At the r2SCAN level, In<sub>4</sub>HgSeS<sub>2</sub> in P2/m, no. 10 shows an electronic density of states near the Fermi level (within about 0.4 eV) of 0.337 states/eV per atom.
At the PBEsol level, ordered Mo<sub>3</sub>Mg<sub>0.5</sub>Cd<sub>0.5</sub> in P-4m2, no. 115 (2/2 SL) (remark: doubtful: the average over energy may be far from the value at the Fermi level itself, and can even change the other way) shows an electronic density of states near the Fermi level (within about 0.4 eV) of 0.763 states/eV per atom.
According to r2SCAN, IrCoSi in P4/nmm, no. 129 (remark: doubtful: a missing or small moment may come from starting with too little spin, or none) has an electronic density of states near the Fermi level (within about 0.4 eV) of 1.019 states/eV per atom.
At the r2SCAN level, TaNbMn<sub>2</sub>Fe<sub>2</sub> in Pmma, no. 51 (2/2 SL) shows an electronic density of states near the Fermi level (within about 0.4 eV) of 1.335 states/eV per atom.
According to PBEsol, Ti2SeS in P-6m2 (4 + 4 superlattice) has an electronic density of states near the Fermi level (within about 0.4 eV) of 0.347 states/eV per atom.
At the PBEsol level, BaAg<sub>2</sub>ZnSi in Imm2, no. 44 shows an electronic density of states near the Fermi level (within about 0.4 eV) of 0.360 states/eV per atom.
At the r2SCAN level, C15 NbCo<sub>2</sub> shows an electronic density of states near the Fermi level (within about 0.4 eV) of 1.435 states/eV per atom.
At the PBEsol level, Fe2CoPt in P-6m2 shows an electronic density of states near the Fermi level (within about 0.4 eV) of 1.075 states/eV per atom, a spin polarization ratio near the Fermi energy of -55.66 % and a largest atomic spin magnetic moment of 2.732 Bohr magnetons.
At the r2SCAN level, SrPt<sub>2</sub>Sb<sub>2</sub> in P4/nmm, no. 129 shows an electronic density of states near the Fermi level (within about 0.4 eV) of 0.462 states/eV per atom.
According to WC, Ni<sub>2</sub>Cu in P-3m1, no. 164 has an electronic density of states near the Fermi level (within about 0.4 eV) of 1.261 states/eV per atom, a spin polarization ratio near the Fermi energy of -49.39 % and a largest atomic spin magnetic moment of 0.467 Bohr magnetons.
At the r2SCAN level, LuHfMnNi<sub>2</sub> in Pmmm, no. 47 (1/1 SL) shows an electronic density of states near the Fermi level (within about 0.4 eV) of 0.742 states/eV per atom, a spin polarization ratio near the Fermi energy of -19.30 % and a largest atomic spin magnetic moment of 3.726 Bohr magnetons.
According to OFR2, Sr<sub>2</sub>CuO<sub>3</sub> (distrontium cuprate) in Immm, no. 71 has an electronic density of states near the Fermi level (within about 0.4 eV) of 0.125 states/eV per atom.
According to HSE12s, LiCo<sub>2</sub>Si in Fm-3m, no. 225 has an electronic density of states near the Fermi level (within about 0.4 eV) of 0.231 states/eV per atom, a G<sub>H</sub> of 150.8 GPa, a Hill-averaged Young's modulus of 360.8 GPa, a C11 of 385.6 GPa, a C12 of 104.5 GPa and a C44 of 158.0 GPa.
According to mBEEF, ordered Ba<sub>0.5</sub>Sr<sub>0.5</sub>Ir in Pmc2<sub>1</sub>, no. 26 has an electronic density of states near the Fermi level (within about 0.4 eV) of 0.533 states/eV per atom.
According to optB88-vdW, TiGaRuIr in F-43m (1 + 1 superlattice) has an electronic density of states near the Fermi level (within about 0.4 eV) of 0.289 states/eV per atom.
At the LDA (VWN) level, Cu2PdAuSn2 in I4mm (1 + 1 superlattice) shows an electronic density of states near the Fermi level (within about 0.4 eV) of 0.332 states/eV per atom.
At the mBEEF level, NbC (niobium carbide) in P-6m2, no. 187 shows an electronic density of states near the Fermi level (within about 0.4 eV) of 0.724 states/eV per atom.
According to LDA, Au<sub>2</sub>Al in Pnma, no. 62 has an electronic density of states near the Fermi level (within about 0.4 eV) of 0.205 states/eV per atom.
At the HLE17 level, ordered Ta<sub>0.5</sub>Nb<sub>0.5</sub>Co<sub>3</sub> in P4/mmm, no. 123 (1/1 SL) shows an electronic density of states near the Fermi level (within about 0.4 eV) of 1.005 states/eV per atom.
At the PBEsol level, SrAu2Sn2 in P4/nmm shows an electronic density of states near the Fermi level (within about 0.4 eV) of 0.413 states/eV per atom.
According to r2SCAN, Ca<sub>4</sub>Cu<sub>3</sub>Ag<sub>3</sub>Ga<sub>2</sub> in R-3m, no. 166 (2/2 SL) has an electronic density of states near the Fermi level (within about 0.4 eV) of 0.458 states/eV per atom.
According to HSE06, Mn<sub>4</sub>Fe<sub>2</sub>Pb<sub>3</sub>Ge<sub>3</sub> in Pmma, no. 51 (2/2 SL) has an electronic density of states near the Fermi level (within about 0.4 eV) of 0.347 states/eV per atom, a spin polarization ratio near the Fermi energy of 1.16 % and a largest atomic spin magnetic moment of 3.754 Bohr magnetons.
At the HSE06 level, ZrTaV<sub>4</sub> in F-43m, no. 216 (1/1 SL) shows an electronic density of states near the Fermi level (within about 0.4 eV) of 1.280 states/eV per atom and a highest Gamma-point phonon wavenumber of the calculated cell of 239.3 1/cm.
At the HSE06 level, Pd<sub>2</sub>CuNiIn<sub>4</sub>Bi<sub>2</sub> in P3m1, no. 156 (1/1 SL) shows an electronic density of states near the Fermi level (within about 0.4 eV) of 0.340 states/eV per atom.